Simulation summary

Crystal; Space group; Theory; Result
KAs4O6I; P6/mmm; r2SCAN+rVV10; "magnitude of the As quadrupole coupling constant 183 MHz; highest pure quadrupole resonance frequency of arsenic 91.6 MHz; Vzz at the O nucleus 10.1 ×10²¹ V/m²; η of the EFG at O 0.84; magnitude of the O quadrupole coupling constant 6.28 MHz; highest pure quadrupole resonance frequency of oxygen 1.70 MHz"
MgPtCuAu; Pmmm; r2SCAN; "magnitude of the Cu quadrupole coupling constant 13.2 MHz; highest pure quadrupole resonance frequency of copper 7.35 MHz"
CsK2MoS4; Fmm2; r2SCAN+rVV10; "magnitude of the K quadrupole coupling constant 4.39 MHz; highest pure quadrupole resonance frequency of potassium 2.19 MHz; Vzz at the Mo nucleus 10.5 ×10²¹ V/m²; η of the EFG at Mo 0.48; magnitude of the Mo quadrupole coupling constant 5.59 MHz; highest pure quadrupole resonance frequency of molybdenum 1.61 MHz"
NiRu₄Ir₄; I4/mmm; r2SCAN; "magnitude of the Ru quadrupole coupling constant 32.3 MHz; highest pure quadrupole resonance frequency of ruthenium 9.57 MHz"